We ran DFT (PBEsol) on Sc₄GaAlAs₆ [P3m1] and found that its conduction-band effective mass is 0.13 m0.
When K₃AgCr₂O₈ [P3̄m1] is calculated with r2SCAN meta-GGA (remark: doubtful), the conduction-band effective mass is 3.28 m0.
We ran DFT (PBE) on YScAlN3 [P3m1] and found that its conduction-band effective mass is 0.29 m0.
We ran DFT (PBE) on CuAsF4 [R-3m] (on the lattice of CuSbF4) and found that its conduction-band effective mass is 1.33 m0.
When Ba₂YTaF₁₂ [C222] (-2% uniaxial strain along [010]) is calculated with AM05 (remark: doubtful), the conduction-band effective mass is 6.57 m0.
We ran r²SCAN+rVV10 on Nb2O5 [Pmmn] (+2.25% biaxial strain in the (010) plane) and found that its conduction-band effective mass is 0.83 m0. Measurements on Nb2O5 (α) find an electron mass of 4 m_e (oxygen-deficient, n-type, Seebeck effect).
When a 2D sheet of SnO (+1.5% uniaxial strain along a shortest lattice vector) is calculated with LDA (VWN), the conduction-band effective mass is 0.92 m0.
We ran RPBE+D3 on ordered In₀.₅Al₀.₅As [Pmn2₁] and found that its conduction-band effective mass is 0.06 m0.